{"compound": "indium gallium zinc oxide", "space_group": "R3m", "system": "(0001)-plane biaxial strain: +1.6%, cell clamped out of plane", "method": "r2SCAN+rVV10", "effective mass of electrons [m_0]": 0.21, "measured": "unstrained InGaZnO4 (amorphous): electron mass = 0.34 m_e"}
{"compound": "germanium(IV) sulfide", "space_group": "Ibam", "system": "(001) plane strained biaxially by +1.2%", "method": "SCAN", "effective mass of electrons [m_0]": 0.67}